formula; symmetry; system; method; radial distance R of the 3 nearest C atoms from Co [angstrom]; Co–C stretching force constant for the 3 nearest C neighbors [eV/Å²]; radial distance R of the 3 nearest Si atoms from Co [angstrom]; Co–Si stretching force constant for the 3 nearest Si neighbors [eV/Å²]; d(Co–C) for the 4th–6th nearest C atoms [angstrom]; k_stretch(Co–C) for the 4th–6th nearest C [eV/Å²]
4H-SiC; P63mc; interstitial Co, 4H polytype, charge +1, 2 unpaired electrons; r2SCAN; 2.11; 6.6; 2.13; 11.6; 2.30; 1.6